Relaxed structures from a DFT study of Si on Al's site at the Al core of the 30° Shockley partial in AlSb (F-43m)

They can include metastable forms and reference structures, such as a clean host or a free molecule. Learned potentials proposed many of the starting structures, and made any amorphous part.

The defect in the dipole's cell (Al287Sb288Si, charge +1), relaxed in r2SCAN:
576
Lattice="23.3494 -21.4254 1.0394 22.1577 21.4254 -0.9375 0 0 17.4789" pbc="T T T"
Sb 13.611 10.25 -0.4
Al 28.814 7.563 -0.25
Al 16.153 11.132 -0.263
Al 31.296 11.127 -0.325
Sb 18.729 6.685 -0.212
Sb 26.306 6.669 -0.18
Al 21.257 7.565 -0.177
Sb 21.228 10.239 -0.191
Sb 28.788 10.23 -0.242
Al 23.751 11.125 -0.187
Sb 16.182 13.815 -0.234
Al 18.722 14.699 -0.157
Al 26.271 14.69 -0.18
Sb 23.881 3.106 -0.088
Al 18.802 4.013 -0.139
Al 26.395 3.999 -0.116
Sb 23.754 13.8 -0.147
Sb 18.791 17.376 -0.064
Sb 26.298 17.364 -0.096
Al 24.004 0.435 0.04
Al 16.575 0.457 0.047
Al 21.33 18.283 -0.037
Sb 14.12 -0.489 0.136
Al 14.143 -3.17 0.3
Al 29.27 -3.123 0.251
Sb 31.911 -7.562 0.422
Sb 34.463 -3.912 0.414
Al 11.686 -6.87 0.5
Al 34.444 -6.618 0.523
Sb 11.713 -4.24 0.509
Sb 9.14 -7.643 0.647
Al 6.644 -3.153 0.773
Al 37.018 -3.062 0.911
Sb 6.697 -0.46 0.933
Al 4.248 0.485 1.045
Sb 44.899 -0.461 1.166
Al 42.401 0.449 1.232
Sb 4.607 3.141 1.32
Sb 37.192 -0.39 1.369
Al 7.176 4.01 1.394
Sb 7.238 6.69 1.495
Al 37.585 4.098 1.639
Sb 37.626 6.751 1.647
Al 9.789 7.547 1.701
Sb 12.441 3.073 1.825
Al 32.572 7.602 1.785
Sb 32.575 10.263 1.843
Al 12.344 11.171 1.761
Sb 35.043 3.261 1.857
Sb 14.911 6.682 1.867
Sb 30.08 6.692 1.934
Sb 17.428 10.248 1.935
Al 27.525 11.117 1.95
Sb 10.438 -0.671 1.997
Al 14.969 4.005 1.952
Al 30.165 4.027 1.974
Sb 22.524 6.673 2.016
Al 17.446 7.57 1.959
Al 25.042 7.561 2.004
Sb 25.009 10.232 1.995
Al 19.961 11.131 1.992
Sb 19.977 13.808 2.031
Sb 27.52 13.787 1.987
Al 22.504 14.699 2.049
Sb 32.739 -0.466 2.106
Sb 20.079 3.115 2.068
Sb 27.67 3.107 2.079
Al 22.6 4 2.08
Sb 22.559 17.375 2.142
Al 25.083 18.282 2.117
Sb 25.309 -0.456 2.22
Al 20.24 0.447 2.244
Al 27.82 0.434 2.178
Sb 17.733 -0.45 2.292
Al 12.822 0.447 2.253
Sb 20.402 -18.296 2.393
Al 22.923 -17.388 2.357
Sb 22.994 -14.713 2.44
Al 22.995 -6.685 2.449
Sb 22.933 -4.012 2.376
Al 17.879 -3.123 2.404
Al 25.455 -3.127 2.381
Al 17.986 -13.798 2.504
Al 25.522 -13.822 2.452
Sb 17.978 -11.131 2.532
Sb 25.548 -11.145 2.482
Al 28.08 -10.261 2.53
Al 20.498 -10.244 2.484
Sb 20.473 -7.573 2.466
Sb 28.073 -7.582 2.5
Al 15.422 -6.707 2.55
Sb 15.378 -4.033 2.499
Sb 30.563 -4.012 2.48
Al 33.091 -3.093 2.533
Al 30.606 -6.692 2.582
Al 10.4 -3.285 2.62
Al 35.045 0.693 2.627
Sb 33.166 -11.18 2.69
Al 12.938 -10.289 2.671
Sb 12.922 -7.628 2.711
Sb 35.716 -7.555 2.74
Al 7.873 -6.759 2.841
Sb 7.887 -4.096 2.906
Al 38.264 -6.697 2.979
Al 8.162 0.456 3.002
Sb 38.323 -4.014 3.07
Al 40.888 -3.144 3.17
Sb 3.079 -0.461 3.238
Al 0.587 0.458 3.301
Sb 41.153 -0.473 3.399
Al 38.66 0.399 3.504
Sb 8.501 3.081 3.562
Sb 38.818 3.101 3.749
Al 11.078 3.91 3.943
Sb 11.074 6.614 3.916
Al 36.391 7.595 3.86
Si 33.859 4.186 4.002
Sb 33.828 6.774 3.995
Al 13.609 7.553 4.028
Sb 13.611 10.249 3.971
Al 31.304 11.138 4.036
Al 28.819 7.577 4.127
Sb 28.792 10.244 4.126
Al 16.15 11.139 4.108
Sb 16.172 13.824 4.138
Sb 16.257 3.113 4.178
Sb 31.467 3.134 4.161
Al 18.792 4.002 4.234
Al 26.386 4.003 4.247
Sb 18.723 6.677 4.159
Sb 26.312 6.675 4.187
Al 21.252 7.562 4.194
Sb 21.228 10.238 4.178
Al 23.752 11.128 4.184
Sb 23.765 13.805 4.222
Al 18.713 14.7 4.219
Al 26.285 14.698 4.189
Al 31.563 0.397 4.331
Sb 23.878 3.108 4.274
Sb 18.771 17.377 4.319
Sb 26.341 17.377 4.271
Al 21.308 18.281 4.34
Sb 21.539 -0.454 4.416
Sb 29.043 -0.434 4.411
Al 16.409 0.45 4.444
Al 24.042 0.438 4.395
Sb 24.162 -18.289 4.538
Al 19.162 -17.391 4.595
Al 26.701 -17.385 4.552
Sb 26.781 -14.709 4.641
Al 21.74 -13.816 4.634
Sb 24.265 -7.573 4.643
Sb 19.151 -4.021 4.585
Sb 26.742 -4.011 4.589
Al 21.661 -3.126 4.551
Al 29.269 -3.11 4.631
Sb 13.88 -0.47 4.563
Sb 19.22 -14.714 4.673
Al 29.321 -13.825 4.709
Sb 21.755 -11.139 4.666
Sb 29.36 -11.142 4.729
Al 16.717 -10.264 4.73
Al 24.28 -10.25 4.663
Sb 16.695 -7.593 4.719
Al 19.208 -6.694 4.652
Al 26.795 -6.689 4.671
Al 14.1 -3.14 4.673
Sb 14.201 -11.174 4.827
Al 31.901 -10.254 4.849
Sb 31.917 -7.558 4.791
Sb 34.484 -3.909 4.782
Al 11.626 -6.696 4.877
Al 34.452 -6.618 4.891
Sb 11.592 -4 4.892
Sb 9.131 -7.621 5.011
Al 6.709 -3.158 5.137
Sb 6.975 -0.475 5.242
Al 35.105 0.698 5.233
Al 37.063 -3.096 5.259
Al 4.445 0.454 5.376
Sb 44.819 -0.461 5.562
Al 42.323 0.451 5.641
Sb 37.429 -0.46 5.718
Sb 4.637 3.126 5.68
Al 7.195 4.001 5.744
Al 37.619 4.103 5.931
Sb 7.248 6.684 5.852
Sb 37.637 6.754 6.033
Sb 35.097 3.255 6.079
Al 9.795 7.547 6.064
Al 12.343 11.172 6.13
Sb 12.4 3.047 6.218
Sb 14.898 6.664 6.242
Al 32.565 7.612 6.228
Sb 32.572 10.271 6.202
Al 14.946 3.98 6.33
Sb 30.074 6.694 6.309
Al 17.437 7.56 6.328
Sb 17.425 10.24 6.301
Al 27.524 11.113 6.324
Sb 20.085 3.115 6.434
Sb 27.662 3.109 6.426
Al 22.605 4.001 6.448
Al 30.16 4.03 6.358
Sb 22.526 6.673 6.384
Al 25.044 7.559 6.373
Sb 25.008 10.23 6.364
Al 19.959 11.125 6.36
Sb 19.98 13.802 6.396
Sb 27.514 13.781 6.363
Al 22.507 14.698 6.414
Sb 32.968 -0.396 6.491
Sb 22.567 17.374 6.501
Al 25.091 18.286 6.472
Sb 17.762 -0.456 6.593
Sb 25.277 -0.459 6.609
Al 20.262 0.447 6.575
Al 27.776 0.436 6.584
Al 22.909 -17.387 6.734
Sb 20.382 -18.295 6.772
Sb 22.987 -14.711 6.813
Al 25.516 -13.813 6.823
Sb 20.471 -7.571 6.842
Al 22.992 -6.687 6.822
Sb 15.381 -4.039 6.839
Sb 22.929 -4.014 6.751
Sb 30.593 -3.987 6.846
Al 17.881 -3.127 6.757
Al 25.449 -3.129 6.755
Al 12.666 0.428 6.805
Al 17.993 -13.793 6.873
Sb 17.981 -11.127 6.908
Sb 25.549 -11.136 6.852
Al 28.084 -10.251 6.902
Al 20.5 -10.243 6.856
Sb 28.084 -7.57 6.87
Al 15.428 -6.712 6.904
Al 30.62 -6.674 6.949
Al 33.127 -3.055 6.896
Al 12.937 -10.292 7.013
Sb 12.925 -7.633 7.004
Sb 33.167 -11.181 7.057
Sb 35.712 -7.554 7.114
Al 7.867 -6.77 7.221
Al 10.374 -3.281 7.194
Sb 7.865 -4.11 7.313
Al 38.258 -6.695 7.36
Sb 38.305 -4.011 7.467
Sb 3.123 -0.454 7.53
Al 40.866 -3.134 7.553
Al 0.625 0.459 7.617
Al 8.002 0.484 7.558
Sb 10.37 -0.664 7.81
Sb 41.054 -0.455 7.822
Al 38.55 0.472 7.972
Sb 8.461 3.112 7.954
Sb 38.755 3.15 8.128
Al 36.37 7.628 8.237
Al 11.055 3.925 8.325
Al 33.843 4.081 8.346
Sb 11.065 6.625 8.289
Sb 13.611 10.25 8.339
Sb 33.858 6.742 8.364
Al 13.604 7.555 8.399
Al 31.296 11.127 8.406
Sb 16.278 3.114 8.544
Sb 31.386 3.131 8.54
Sb 18.729 6.685 8.527
Al 28.814 7.561 8.511
Sb 21.227 10.239 8.549
Sb 28.788 10.229 8.497
Al 16.153 11.132 8.476
Sb 16.182 13.815 8.504
Al 31.601 0.466 8.629
Sb 23.88 3.107 8.642
Al 18.802 4.013 8.599
Al 26.394 3.999 8.615
Sb 26.305 6.67 8.559
Al 21.257 7.566 8.563
Al 23.751 11.125 8.555
Sb 23.753 13.8 8.593
Al 18.721 14.699 8.583
Al 26.271 14.69 8.56
Sb 26.298 17.364 8.644
Sb 29.097 -0.454 8.747
Sb 18.79 17.376 8.677
Al 21.328 18.283 8.703
Sb 21.492 -0.451 8.796
Al 24.004 0.435 8.778
Al 16.575 0.457 8.786
Sb 24.171 -18.29 8.899
Al 26.71 -17.389 8.909
Al 21.649 -3.122 8.922
Sb 14.12 -0.489 8.875
Al 19.128 -17.39 8.968
Sb 19.212 -14.714 9.048
Sb 26.784 -14.712 9
Al 21.733 -13.819 9.006
Sb 21.755 -11.143 9.036
Al 24.28 -10.253 9.035
Sb 24.266 -7.577 9.012
Al 19.199 -6.685 9.024
Al 26.795 -6.692 9.039
Sb 19.135 -4.012 8.956
Sb 26.742 -4.016 8.956
Al 14.143 -3.17 9.038
Al 29.271 -3.122 8.995
Al 29.326 -13.836 9.072
Sb 29.36 -11.151 9.096
Al 16.713 -10.248 9.102
Sb 16.683 -7.578 9.093
Sb 14.195 -11.131 9.199
Al 31.899 -10.259 9.217
Sb 31.911 -7.562 9.161
Al 11.686 -6.87 9.239
Sb 11.713 -4.24 9.246
Sb 34.467 -3.914 9.16
Al 34.444 -6.62 9.265
Sb 9.139 -7.642 9.377
Al 6.643 -3.153 9.512
Al 37.026 -3.07 9.652
Sb 6.696 -0.46 9.672
Al 4.247 0.484 9.785
Sb 44.895 -0.461 9.906
Al 42.396 0.448 9.974
Sb 37.192 -0.409 10.111
Sb 4.605 3.141 10.06
Al 7.175 4.01 10.134
Sb 7.237 6.689 10.235
Al 37.574 4.086 10.359
Sb 37.623 6.745 10.399
Al 9.788 7.546 10.441
Sb 35.07 3.255 10.532
Al 12.343 11.169 10.5
Sb 12.441 3.073 10.565
Sb 14.911 6.682 10.607
Al 32.579 7.624 10.555
Sb 32.57 10.281 10.572
Sb 10.438 -0.672 10.736
Al 14.97 4.005 10.691
Al 30.15 4.007 10.75
Sb 30.091 6.68 10.679
Al 17.447 7.57 10.698
Al 25.043 7.558 10.746
Sb 17.428 10.248 10.675
Sb 25.011 10.23 10.734
Al 19.961 11.131 10.732
Al 27.527 11.117 10.691
Sb 27.521 13.786 10.726
Sb 20.08 3.116 10.805
Sb 27.651 3.105 10.808
Al 22.603 4 10.817
Sb 22.524 6.672 10.755
Sb 19.976 13.808 10.771
Al 22.504 14.699 10.789
Sb 32.743 -0.458 10.864
Al 27.81 0.433 10.922
Sb 22.558 17.375 10.882
Al 25.082 18.282 10.857
Sb 25.301 -0.46 10.958
Sb 17.733 -0.448 11.031
Al 12.822 0.447 10.992
Al 20.241 0.448 10.982
Sb 20.383 -18.296 11.129
Al 22.909 -17.39 11.095
Sb 22.93 -4.014 11.114
Al 17.88 -3.12 11.143
Al 25.451 -3.131 11.12
Sb 22.989 -14.715 11.18
Al 17.976 -13.799 11.246
Al 25.519 -13.825 11.191
Sb 25.546 -11.147 11.221
Al 20.497 -10.245 11.223
Sb 20.473 -7.573 11.205
Sb 28.072 -7.585 11.24
Al 22.993 -6.687 11.188
Sb 15.379 -4.029 11.238
Sb 30.564 -4.015 11.221
Sb 17.98 -11.13 11.273
Al 28.079 -10.263 11.269
Al 15.423 -6.703 11.29
Al 30.604 -6.693 11.321
Al 33.09 -3.085 11.274
Sb 33.165 -11.182 11.429
Al 12.937 -10.284 11.417
Sb 12.923 -7.623 11.45
Al 10.401 -3.286 11.358
Al 35.054 0.719 11.357
Sb 35.716 -7.558 11.481
Al 7.875 -6.763 11.578
Sb 7.888 -4.098 11.643
Al 38.265 -6.703 11.72
Al 8.162 0.454 11.742
Sb 38.325 -4.023 11.811
Al 40.887 -3.144 11.91
Sb 3.076 -0.461 11.978
Al 0.583 0.458 12.041
Sb 41.149 -0.474 12.14
Al 38.653 0.397 12.245
Sb 8.5 3.08 12.302
Sb 38.794 3.101 12.492
Al 36.367 7.617 12.601
Al 11.078 3.909 12.682
Al 33.863 4.172 12.745
Sb 11.074 6.614 12.655
Sb 33.832 6.811 12.735
Sb 13.611 10.248 12.711
Al 13.608 7.552 12.768
Al 16.15 11.137 12.849
Al 31.306 11.141 12.776
Sb 16.26 3.114 12.917
Sb 31.424 3.101 12.912
Sb 18.723 6.677 12.898
Sb 26.316 6.672 12.927
Al 21.253 7.562 12.934
Al 28.825 7.572 12.866
Sb 21.23 10.237 12.917
Sb 28.796 10.242 12.865
Al 23.754 11.127 12.923
Sb 16.172 13.822 12.881
Al 26.287 14.697 12.928
Sb 23.875 3.108 13.013
Al 18.796 4.002 12.973
Al 26.382 3.999 12.986
Sb 23.766 13.804 12.961
Al 18.712 14.7 12.959
Sb 26.342 17.376 13.009
Sb 29.016 -0.466 13.15
Al 24.04 0.438 13.135
Al 31.513 0.404 13.068
Sb 18.77 17.377 13.06
Al 21.306 18.282 13.08
Sb 21.537 -0.453 13.155
Al 16.41 0.451 13.184
Sb 24.152 -18.289 13.276
Al 19.139 -17.397 13.337
Al 26.694 -17.387 13.291
Sb 19.152 -4.017 13.324
Sb 26.729 -4.026 13.328
Al 21.662 -3.124 13.291
Sb 13.881 -0.469 13.302
Sb 19.213 -14.718 13.413
Sb 26.778 -14.711 13.38
Al 21.732 -13.821 13.373
Al 29.319 -13.827 13.449
Sb 21.751 -11.144 13.405
Al 24.276 -10.256 13.403
Sb 24.258 -7.581 13.382
Al 19.212 -6.688 13.392
Al 26.787 -6.7 13.41
Al 14.101 -3.138 13.413
Al 29.253 -3.129 13.37
Sb 29.358 -11.144 13.468
Al 16.723 -10.249 13.469
Sb 16.7 -7.582 13.458
Sb 31.915 -7.56 13.53
Sb 34.483 -3.911 13.521
Sb 14.217 -11.156 13.567
Al 31.899 -10.256 13.588
Al 11.627 -6.694 13.617
Al 34.45 -6.618 13.63
Sb 11.593 -3.998 13.631
Sb 9.132 -7.619 13.751
Al 6.711 -3.162 13.877
Al 37.064 -3.103 13.999
Sb 6.975 -0.478 13.982
Al 35.112 0.72 13.976
Al 4.445 0.452 14.115
Sb 44.816 -0.461 14.303
Al 42.319 0.451 14.38
Sb 4.635 3.125 14.417
Sb 37.424 -0.474 14.455
Al 7.193 4.001 14.482
Sb 7.247 6.683 14.591
Al 37.601 4.089 14.696
Sb 37.632 6.747 14.761
Al 9.794 7.546 14.803
Sb 35.114 3.234 14.891
Al 32.573 7.632 14.936
Al 12.343 11.172 14.869
Sb 12.401 3.047 14.957
Sb 14.898 6.664 14.981
Sb 30.085 6.685 15.043
Sb 17.425 10.239 15.041
Sb 32.567 10.287 14.953
Al 14.947 3.98 15.07
Al 30.14 4.012 15.068
Sb 22.527 6.672 15.124
Al 17.437 7.559 15.068
Al 25.045 7.557 15.11
Sb 25.011 10.229 15.104
Al 19.96 11.125 15.099
Al 27.527 11.113 15.06
Sb 19.981 13.802 15.136
Sb 27.515 13.781 15.102
Sb 32.958 -0.397 15.207
Sb 20.087 3.116 15.176
Sb 27.643 3.106 15.176
Al 22.608 4 15.191
Al 22.508 14.697 15.153
Sb 22.568 17.374 15.239
Al 25.091 18.286 15.21
Sb 17.764 -0.454 15.333
Sb 25.27 -0.464 15.35
Al 20.263 0.447 15.316
Al 27.767 0.433 15.318
Sb 20.371 -18.295 15.514
Al 22.9 -17.389 15.474
Sb 22.925 -4.017 15.491
Al 17.882 -3.125 15.497
Al 25.445 -3.133 15.493
Al 12.666 0.428 15.545
Sb 22.985 -14.713 15.552
Al 17.983 -13.796 15.611
Al 25.513 -13.816 15.563
Sb 17.981 -11.128 15.646
Sb 25.547 -11.139 15.591
Al 28.081 -10.254 15.642
Al 20.498 -10.244 15.596
Sb 20.47 -7.573 15.581
Sb 28.081 -7.574 15.609
Al 15.429 -6.708 15.644
Al 22.99 -6.689 15.562
Sb 15.382 -4.036 15.579
Sb 30.588 -3.993 15.583
Al 33.119 -3.049 15.627
Al 12.936 -10.287 15.747
Sb 12.927 -7.629 15.744
Al 30.617 -6.677 15.688
Sb 33.167 -11.182 15.796
Sb 35.711 -7.555 15.853
Al 10.375 -3.281 15.935
Al 7.87 -6.774 15.963
Al 38.257 -6.695 16.102
Sb 7.866 -4.113 16.054
Sb 38.303 -4.011 16.211
Al 40.864 -3.133 16.293
Sb 3.124 -0.455 16.27
Al 8.002 0.483 16.297
Al 0.626 0.459 16.356
Sb 10.37 -0.664 16.55
Sb 41.053 -0.454 16.563
Al 38.549 0.477 16.697
Sb 8.461 3.111 16.692
Sb 38.764 3.152 16.885
Sb 11.065 6.625 17.028
Al 36.369 7.628 16.958
Al 11.055 3.925 17.064
Al 33.842 4.081 17.092
Sb 33.857 6.741 17.084
Al 13.604 7.555 17.138
Al 31.6 0.464 17.344
Sb 16.278 3.114 17.284
Sb 31.385 3.129 17.259
Sb 21.493 -0.451 17.539
Sb 29.096 -0.455 17.481
Sb 24.173 -18.29 17.635
Al 26.711 -17.389 17.646
Al 19.135 -17.39 17.722
Sb 26.784 -14.713 17.739
Al 21.735 -13.818 17.746
Sb 19.135 -4.012 17.697
Sb 26.741 -4.016 17.695
Al 21.649 -3.122 17.663
Sb 19.214 -14.713 17.784
Al 29.327 -13.836 17.811
Sb 29.36 -11.15 17.835
Sb 21.755 -11.142 17.776
Al 24.28 -10.253 17.775
Al 16.713 -10.249 17.838
Sb 16.683 -7.578 17.832
Sb 24.266 -7.577 17.752
Al 19.199 -6.685 17.764
Al 26.795 -6.692 17.778
Sb 14.195 -11.132 17.934
Al 31.899 -10.258 17.957
